Computed values

optB86b-vdW gives the (110) face of Mo-Cu compound MoCu (No. 123) (9.1 Å thick film) a work function Φ of 4.50 eV. HSE06 predicts that the (11-20) face of lanthanum gallium silicide LaGa2Si2 (No. 164) (12.8 Å thick film) has a work function Φ of 3.72 eV. PBEsol gives the (001) face of Nb-Pt compound Nb2Pt3 (No. 71) (21.2 Å thick film) a work function Φ of 5.30 eV. LDA gives a slab model of the (10-10) surface of Sr-Zn-Ga compound Sr2Zn6Ga3 (slab thickness of about 13 Å, indexed in the ordered cell, Ga atoms nearest the surface replaced with Tl) a work function Φ of 3.23 eV. vdW-DF3-opt1 predicts that the (110) surface of TiNi2Cu (P4/mmm) (6.4 Å film) has a work function Φ of 4.82 eV. r2SCAN gives the (100) face of Lu-Cu-In compound Lu2Cu2In (No. 127) (7.2 Å thick film) a work function Φ of 3.42 eV. rVV10 gives a 2D slab of tungsten vanadium selenide WV3Se8 (No. 8) (layer number N = 1) a work function Φ of 5.58 eV. rev-vdW-DF2 predicts that the (100) face of Ca-Ag-Zn compound Ca3Ag2Zn (No. 65) (10.2 Å thick film) has a work function Φ of 3.02 eV. r2SCAN predicts that the (100) face of La-Zn-Al compound LaZnAl (No. 12) (7.6 Å thick film) has a work function Φ of 4.06 eV. PBEsol predicts that the (100) face of HfSi2C3 (No. 44) (4.8 Å thick film) has a work function Φ of 4.31 eV. PBEsol predicts that the (110) face of Rh-Co-Al compound RhCo2Al3 (No. 123) (8.2 Å thick film) has a work function Φ of 4.97 eV. SOGGA gives the (001) face of yttrium nickel arsenide YNi4As2 (No. 136) (3.7 Å thick film) a work function Φ of 4.14 eV. PBEsol predicts that the (11-20) face of Ca-Sn compound CaSn2 (No. 166) (4.4 Å thick film) has a work function Φ of 3.43 eV. mBEEF predicts that the (110) face of Ag-Cu compound AgCu2 (No. 139) (7.7 Å thick film) has a work function Φ of 4.34 eV. HSE06 predicts that the (110) face of Sc-Zr-Pd compound Sc2ZrPd (No. 123) (9.3 Å thick film) has a work function Φ of 3.41 eV. PBEsol gives the (010) face of Co-Ag-Al compound Co2Ag3Al3 (No. 8) (5.7 Å thick film) a work function Φ of 4.29 eV. TM gives a 2D slab of NbSn2S4Se2 (No. 12) (3-layer stack) a work function Φ of 5.54 eV. r²SCAN+D3(BJ) gives the (010) face of Ba-Mg-Ga compound Ba2Mg2Ga (No. 15) (11.1 Å thick film) a work function Φ of 2.99 eV. HSE06 predicts that a (010) film of ScPdAu4 (about 9 Å thick (on the ordered crystal's own axes), with Cu for the outermost Au) has a work function Φ of 4.44 eV. PBEsol predicts that the (111) face of titanium tin oxide Ti6Sn2O (No. 225) (4.8 Å thick film) has a work function Φ of 4.40 eV. r²SCAN+D3(BJ) predicts that the (10-11) face of Ba-Ca compound Ba2Ca7 (No. 162) (10.1 Å thick film) has a work function Φ of 2.44 eV. HSE06 predicts that the (001) face of Ag-Al compound Ag4Al3 (No. 12) (13.0 Å thick film) has a work function Φ of 3.90 eV. PBEsol predicts that the (101) face of hafnium aluminum phosphide Hf4AlP (No. 124) (8.2 Å thick film) has a work function Φ of 3.67 eV. r2SCAN predicts that the (110) face of Sc-Pd compound Sc3Pd2 (No. 123) (9.2 Å thick film) has a work function Φ of 3.41 eV.